Computed values

Q: What does r2SCAN+rVV10 give for triclinic S3 Sb3 Se1 (#2)?
A: The Sb 5s electron count per atom (filled states) is 1.8, the EF-referenced center of mass of the occupied Sb 5s partial DOS is -9.07 eV, the Sb 5p electron count per atom (filled states) is 2.5, the Se 4p electron count per atom (filled states) is 4.4, the EF-referenced center of mass of the occupied Se 4p partial DOS is -2.82 eV and the S 3p electron count per atom (filled states) is 4.6.

Q: What does r²SCAN give for tetragonal B2 Mn2 Rh5 Sn1 (#127)?
A: The Mn 3d electron count per atom (filled states) is 5.4, the EF-referenced center of mass of the occupied Mn 3d partial DOS is -3.26 eV, the Rh 4d electron count per atom (filled states) is 8.4, the EF-referenced center of mass of the occupied Rh 4d partial DOS is -3.16 eV, the Sn 5s electron count per atom (filled states) is 1.2 and the EF-referenced center of mass of the occupied Sn 5s partial DOS is -8.98 eV.

Q: What does r2SCAN+rVV10 give for monoclinic P1 Sb1 Sr3 (#14)?
A: The Sb 5s electron count per atom (filled states) is 1.8, the centroid of the occupied Sb 5s PDOS (E_VBM = 0) is -8.12 eV, the Sb 5p electron count per atom (filled states) is 4.9, the centroid of the occupied Sb 5p PDOS (E_VBM = 0) is -1.24 eV, the P 3p electron count per atom (filled states) is 4.9 and the centroid of the occupied P 3p PDOS (E_VBM = 0) is -1.05 eV.

Task: estimate the r2SCAN+rVV10 result for BaMnZnP (P4/nmm).
Answer: P 3p electron count per atom (filled states) 4.5 and EF-referenced center of mass of the occupied P 3p partial DOS -3.77 eV

Q: What does r²SCAN give for tetragonal Ba1 In2 Zn2 (#129)?
A: The In 5p electron count per atom (filled states) is 3.0 and the EF-referenced center of mass of the occupied In 5p partial DOS is -2.14 eV.

Task: estimate the r²SCAN result for stannite CZTSe.
Answer: Sn 5p electron count per atom (filled states) 2.0, Se 4p electron count per atom (filled states) 4.8 and EF-referenced center of mass of the occupied Se 4p partial DOS -3.80 eV

Q: What does r2SCAN+rVV10 give for monoclinic P3 Ra1 (#14)?
A: The P 3p electron count per atom (filled states) is 3.8 and the centroid of the occupied P 3p PDOS (E_VBM = 0) is -3.35 eV.

Q: What does r2SCAN+rVV10 give for C11H11NO3S2 (P-1)?
A: The C 2p electron count per atom (filled states) is 2.8, the centroid of the occupied C 2p PDOS (E_VBM = 0) is -4.96 eV, the H 1s electron count per atom (filled states) is 0.7, the centroid of the occupied H 1s PDOS (E_VBM = 0) is -5.66 eV, the O 2p electron count per atom (filled states) is 4.4 and the centroid of the occupied O 2p PDOS (E_VBM = 0) is -3.60 eV.

Q: What does r²SCAN give for Ni2Pd8Cu (C2/m)?
A: The Ni 3d electron count per atom (filled states) is 8.6, the EF-referenced center of mass of the occupied Ni 3d partial DOS is -2.31 eV, the Pd 4d electron count per atom (filled states) is 9.3, the EF-referenced center of mass of the occupied Pd 4d partial DOS is -2.73 eV, the Cu 3d electron count per atom (filled states) is 9.8 and the EF-referenced center of mass of the occupied Cu 3d partial DOS is -2.03 eV.

Q: What does r²SCAN give for orthorhombic Al1 Hf2 Zn1 (#38)?
A: The Hf 5d electron count per atom (filled states) is 3.2, the EF-referenced center of mass of the occupied Hf 5d partial DOS is -1.66 eV, the Zn 3d electron count per atom (filled states) is 9.9, the EF-referenced center of mass of the occupied Zn 3d partial DOS is -7.33 eV, the Al 3p electron count per atom (filled states) is 2.6 and the EF-referenced center of mass of the occupied Al 3p partial DOS is -2.70 eV.

Q: What does r²SCAN give for orthorhombic As1 Cr1 Ti1 (#62)?
A: The As 4p electron count per atom (filled states) is 3.9 and the EF-referenced center of mass of the occupied As 4p partial DOS is -4.80 eV.

Q: What does r²SCAN give for tetragonal Ac1 F8 Na2 Y1 (#119)?
A: The F 2p electron count per atom (filled states) is 5.6 and the centroid of the occupied F 2p PDOS (E_VBM = 0) is -1.20 eV.